{"formula": "amorphous SiO2 with a surface OH density of 4.1 nm⁻²", "case": "etch step (*O)2SiF2 + H2O(g) + H2O(g) → (*O)SiF2(OH) + *OH + H2O(g) (H2O breaking the Si-O back bond, with a second H2O as the proton's relay; once the site has reacted with 1 HF), at the Si that starts bonded to F at 1.57, F at 1.58, O at 1.60 and O at 1.61 Å, whose 1.61 Å bond breaks, 1.45 nm² cell", "xc": "RPBE//r2SCAN+rVV10", "remark": "not checked against measurements; one patch of a glass that a learned potential made; one site of one small amorphous model; the surface is metastable, as it has a lower form", "co-adsorption energy of the two reactant molecules (negative if bound) [eV]": -0.72, "E_rxn (non-interacting products minus non-interacting reactants) [eV]": -0.32}